{"compound": "wurtzite AlN", "space_group": "P63mc", "system": "Zr on Al's site next to interstitial H, charge -1, spin 1/2, about Cs symmetry, nucleus: H with 2 Al at 1.77 to 1.78 Å and 1 Zr at 1.85 Å, part of the defect, 1.85 Å from the atom with the most spin", "method": "HSE", "smallest-magnitude principal value of the ¹H hyperfine tensor [MHz]": -7.98, "¹H A-tensor principal component of second-largest magnitude [MHz]": -18.8, "¹H A-tensor principal component of greatest magnitude [MHz]": -30.5}
{"compound": "zinc-blende GaAs", "system": "O(As)–H(i) pair, charge +1, spin 1/2, about Cs symmetry, nucleus: H with 1 O at 0.99 Å, part of the defect, 2.26 Å from the atom with the most spin", "method": "HSE", "remark": "this charge is never the stable one", "smallest-magnitude principal value of the ¹H hyperfine tensor [MHz]": 25.5, "¹H A-tensor principal component of second-largest magnitude [MHz]": -34.6, "¹H A-tensor principal component of greatest magnitude [MHz]": -35.0}
{"compound": "wurtzite GaN", "space_group": "P63mc", "system": "Sn on Ga's site next to interstitial H, charge +1, spin 1/2, about Cs symmetry, nucleus: H with 1 N at 1.03 Å, part of the defect, 3.57 Å from the atom with the most spin", "method": "HSE", "remark": "this charge is never the stable one", "smallest-magnitude principal value of the ¹H hyperfine tensor [MHz]": 134, "¹H A-tensor principal component of second-largest magnitude [MHz]": 134, "¹H A-tensor principal component of greatest magnitude [MHz]": 143}